Crystal  Case  Theory  Remark  Result
amorphous form of InGaZnO4  In atom (bonded to 6 O; 3.86 Å from the defect) at an O vacancy holding two H (charge 0; as two H on metals; the missing O was bonded to 2 Ga and 1 Zn; nearest metals Ga at 1.9 Å, Zn at 2.1 Å, Ga at 2.5 Å, Ga at 3.1 Å and Zn at 3.4 Å)  HSE06 on r2SCAN geometries  such values missed their lab check, which had only other elements; a learned potential made the glass; the sign means little, as η is near 1  ¹¹⁵In quadrupole coupling C_Q (eQV_zz/h) 215 MHz
amorphous oxide with a metal composition of In:Ga:Zn = 10:1:1  In atom (bonded to 5 O at 2.06 to 2.21 Å) (the 2nd highest in coupling of 3 such), defect-free, quenched sample 1  r²SCAN  such values missed their lab check, which had only other elements; a learned potential made the glass  ¹¹⁵In quadrupole coupling C_Q (eQV_zz/h) -178 MHz; asymmetry ηQ of the quadrupole coupling tensor 0.77
amorphous In-Ga-Zn oxide (In:Ga:Zn = 3:1:1)  In atom (bonded to 5 O; 3.18 Å from the defect) at an O vacancy holding one H (charge +1; as H on metal; the missing O was bonded to 1 In and 3 Zn; nearest metals Zn at 2.0 Å, Zn at 2.1 Å, Zn at 2.4 Å, In at 2.5 Å and In at 3.0 Å)  LAK on r2SCAN geometries  such values missed their lab check, which had only other elements; a learned potential made the glass  ¹¹⁵In quadrupole coupling C_Q (eQV_zz/h) 254 MHz
amorphous In-Ga-Zn oxide (In:Ga:Zn = 4:2:3)  In atom (bonded to 6 O; to 5 O without the defect; 3.93 Å from the defect) at an O vacancy holding one H (charge -1; as H on metal; the missing O was bonded to 1 In, 1 Ga and 1 Zn; nearest metals Zn at 1.8 Å, In at 1.8 Å, In at 2.8 Å, In at 2.9 Å and Ga at 3.1 Å)  LAK on r2SCAN geometries  such values missed their lab check, which had only other elements; a learned potential made the glass; metals trap two of the electrons, and in HSE06 such forms are almost never as stable as charge +1  ¹¹⁵In quadrupole coupling C_Q (eQV_zz/h) -131 MHz
amorphous indium-gallium oxide (1:1 In:Ga)  In atom (bonded to 5 O; 3.37 Å from the defect) at interstitial H (charge -1; as a hydroxyl; nearest metals Ga at 2.3 Å, In at 2.5 Å, In at 2.8 Å, In at 3.1 Å and In at 3.4 Å)  LAK on r2SCAN geometries  such values missed their lab check, which had only other elements; a learned potential made the glass; metals trap two of the electrons, and in HSE06 such forms are almost never as stable as charge +1; includes a lasting rearrangement of the glass  ¹¹⁵In quadrupole coupling C_Q (eQV_zz/h) 210 MHz
amorphous oxide with a metal composition of In:Ga:Zn = 2:2:1  In atom (bonded to 5 O; 3.65 Å from the defect) at interstitial H (charge -1; as H on metal; nearest metals Zn at 1.6 Å, In at 2.3 Å, In at 2.6 Å, Ga at 3.4 Å and In at 3.6 Å)  HSE06 on r2SCAN geometries  such values missed their lab check, which had only other elements; a learned potential made the glass; usually not the lowest form at this charge  ¹¹⁵In quadrupole coupling C_Q (eQV_zz/h) -166 MHz
amorphous In-Ga-Zn oxide (In:Ga:Zn = 5:1:6)  In atom (bonded to 6 O; 2.86 Å from the defect) at interstitial H (charge -1; as H on metal; nearest metals In at 2.1 Å, In at 2.2 Å, In at 2.2 Å, In at 2.9 Å and Zn at 2.9 Å)  LAK on r2SCAN geometries  such values missed their lab check, which had only other elements; a learned potential made the glass; usually not the lowest form at this charge  ¹¹⁵In quadrupole coupling C_Q (eQV_zz/h) -202 MHz
amorphous indium-zinc oxide (2:1 In:Zn)  In atom (bonded to 5 O; 3.51 Å from the defect) at an O vacancy holding one H (charge +1; as H on metal; the missing O was bonded to 3 In; nearest metals In at 1.8 Å, In at 2.1 Å, In at 3.5 Å, In at 3.6 Å and In at 3.6 Å)  HSE06 on r2SCAN geometries  such values missed their lab check, which had only other elements; a learned potential made the glass; includes a lasting rearrangement of the glass  ¹¹⁵In quadrupole coupling C_Q (eQV_zz/h) -202 MHz
amorphous oxide with a metal composition of In:Ga:Zn = 2:1:1  In atom (bonded to 5 O and 1 H; to 6 O without the defect; 2.37 Å from the defect) at an O vacancy holding two H (charge +2; as one H on metal and a hydroxyl; the missing O was bonded to 3 In and 1 Zn; nearest metals Zn at 1.8 Å, In at 2.1 Å, In at 2.4 Å, In at 2.4 Å and Ga at 3.8 Å)  r²SCAN  such values missed their lab check, which had only other elements; a learned potential made the glass  ¹¹⁵In quadrupole coupling C_Q (eQV_zz/h) 219 MHz; asymmetry ηQ of the quadrupole coupling tensor 0.78
amorphous indium-zinc oxide (1:2 In:Zn)  In atom (bonded to 4 O and 1 H; to 5 O without the defect; 2.13 Å from the defect) at interstitial H (charge -1; as H on metal; nearest metals Zn at 1.7 Å, Zn at 1.8 Å, In at 2.1 Å, Zn at 3.1 Å and Zn at 3.7 Å)  LAK on r2SCAN geometries  such values missed their lab check, which had only other elements; a learned potential made the glass; usually not the lowest form at this charge  ¹¹⁵In quadrupole coupling C_Q (eQV_zz/h) 247 MHz
amorphous indium-gallium oxide (1:2 In:Ga)  In atom (bonded to 4 O at 2.02 to 2.13 Å), defect-free, quenched sample 1  HSE06 on r2SCAN geometries  such values missed their lab check, which had only other elements; a learned potential made the glass; the sign means little, as η is near 1  ¹¹⁵In quadrupole coupling C_Q (eQV_zz/h) 275 MHz
amorphous oxide with a metal composition of In:Ga:Zn = 1:1:4  In atom (neighbours O at 2.09, 2.12, 2.17, 2.19, 2.35 and 2.46 Å; nearest metal Zn at 2.97 Å; 3.96 Å from the defect) at interstitial H (charge +1; as a hydroxyl; nearest metals Zn at 2.4 Å, Ga at 2.5 Å, Zn at 2.7 Å, Zn at 2.7 Å and Zn at 2.7 Å)  LAK on r2SCAN geometries  such values missed their lab check, which had only other elements; a learned potential made the glass; includes a lasting rearrangement of the glass  ¹¹⁵In quadrupole coupling C_Q (eQV_zz/h) 279 MHz; asymmetry ηQ of the quadrupole coupling tensor 0.48